At the r²SCAN level, Cu2AlGa3O8 in R-3m shows a lowest zone-center optical phonon frequency (negative if imaginary) of 136.6 cm-1.
According to DFT-LDA, hexagonal Li2Ba2PAs in P-6m2 has a lowest zone-center optical phonon frequency (negative if imaginary) of 63.85 cm-1.
At the MACE-MPA-0 (machine-learned potential) level, orthorhombic ZnY2O4 in Cmcm shows a lowest zone-center optical phonon frequency (negative if imaginary) of -80.19 cm-1.
According to rVV10, rhombohedral SnBi2Te4 in R-3m has a lowest zone-center optical phonon frequency (negative if imaginary) of 28.78 cm-1.
At the GGA-PBEsol level, trigonal GaAl5PAs5 in P3m1 (+2.4% equibiaxial strain in (0001), other strain components zero) shows a lowest zone-center optical phonon frequency (negative if imaginary) of 42.44 cm-1.
At the r²SCAN level, orthorhombic Al5As3Sb2 in Imm2 shows a lowest zone-center optical phonon frequency (negative if imaginary) of 63.03 cm-1, a directionally averaged lattice thermal conductivity κ_L at 300 K of 37.76 W/(m·K) and a Tr(κ_L)/3 at 300 K with zero isotopic mass variance of 38.43 W/(m·K).
According to r2SCAN+D3(BJ), trigonal Rb2TeO3 in P321 (using the Cs2TeO3 cell parameters) has a lowest zone-center optical phonon frequency (negative if imaginary) of 35.99 cm-1, an average high-frequency dielectric constant of 2.510, a long-wavelength refractive index n_∞ averaged over polarisation directions of 1.585 and an extraordinary minus ordinary refractive index of -0.036.
According to HSEsol, orthorhombic Nb2Ni in Fmmm has a lowest zone-center optical phonon frequency (negative if imaginary) of 135.4 cm-1.
According to AM05, tetragonal TaAs in I4_1md (+1% uniaxial deformation along [001]) has a lowest zone-center optical phonon frequency (negative if imaginary) of 125.3 cm-1.
At the HSEsol level, NbRuIrCu in Pmmm shows a lowest zone-center optical phonon frequency (negative if imaginary) of 125.1 cm-1.
At the PBEsol+U level, LiZnSbO4 in I-4 shows a lowest zone-center optical phonon frequency (negative if imaginary) of 145.9 cm-1.
According to GGA-PBEsol, rhombohedral SrSb2SnO6 in R3 (uniaxially strained by +4.5% along [0001], zero transverse strain) has a lowest zone-center optical phonon frequency (negative if imaginary) of 55.34 cm-1, an average high-frequency dielectric constant of 4.027, a long-wavelength refractive index n_∞ averaged over polarisation directions of 2.007 and an extraordinary minus ordinary refractive index of -0.051.
At the r²SCAN level, monoclinic Cu2InGaSe2Te2 in C2 (-3% (001) biaxial strain) shows a lowest zone-center optical phonon frequency (negative if imaginary) of 51.76 cm-1.
At the MACE-MPA-0 (machine-learned potential) level, tetragonal Sr2NiO2F2 in I4/mmm shows a lowest zone-center optical phonon frequency (negative if imaginary) of 100.7 cm-1.
According to PET-MAD-S 1.6 (machine-learned potential), trigonal In2Ga2PSb3 in P3m1 has a lowest zone-center optical phonon frequency (negative if imaginary) of 29.41 cm-1.
At the BEEF-vdW level, orthorhombic Rb2MgO2 in Ibam shows a lowest zone-center optical phonon frequency (negative if imaginary) of 46.86 cm-1.